DFT results

HfGeO4 in P21212 | PET-OMat-S (machine-learned potential) | VRH shear modulus G 81.73 GPa | polycrystalline Young's modulus (Hill) 215.7 GPa | Poisson's ratio from the Hill-averaged bulk and shear moduli 0.320 | longitudinal sound velocity vl (polycrystalline) 6.232 km s⁻¹ | transverse sound velocity vt of the polycrystalline aggregate 3.209 km s⁻¹ | Debye temperature from elastic wave velocities 481.2 K
GaAl3As4 in P3m1, No. 156 | DFT-HSE06 | calculated bandgap 1.90 eV [observed: Ga0.25Al0.75As (alloy, F-43m): band gap 2.0 eV (300 K, indirect, Schottky barrier photoresponse)]